At the r2SCAN+rVV10 level, F-43m BAs(110) on Pm-3m SrTiO3(110) shows a work of separation W_sep of 1.09 J/m2, a shortest interatomic distance across the interface of 1.41 Å and an interface dipole of 0.964 eV.
At the r2SCAN+rVV10 level, Pm-3m PdCu3(111) on Fm-3m Au(111), fit 2 shows a work of separation W_sep of 2.81 J/m2, a shortest interatomic distance across the interface of 2.50 Å and a contact potential difference of -0.350 eV.
At the DFT-PBEsol level, the Sc-Ga compound Sc3Ga4 (Immm) shows a shear modulus of elasticity of 56 GPa and a tensile modulus of 137 GPa.
According to r2SCAN+rVV10, a vertical CF/GaSe heterostructure of monolayers has a binding energy Eb of 12.7 meV/Å² and an interface spacing of 3.14 Å.
According to r2SCAN+rVV10, I4/mmm Ca4Sb2O(001) deposited on I-42d AgGaTe2(101) has a work of separation W_sep of 0.548 J/m2, a shortest interatomic distance across the interface of 2.70 Å and an interface dipole of -0.647 eV.
According to DFT-r2SCAN, cobalt tin sulfide (Co2Sn3S3) (R-3) has an incompressibility of 99 GPa.
According to r2SCAN+rVV10 with HSE06 band edges, a film of P63/mmc Tl(10-10) on P63/mmc Mg3BN3(10-10) (remark: this method failed a lab check: a barrier's change between two metals on one substrate) has a barrier height ΦBn of 0.792 eV and a barrier height ΦBp of 1.79 eV.
At the r2SCAN+U level, Ni2GaO2(BO3) (Pbam) shows an incompressibility of 198 GPa.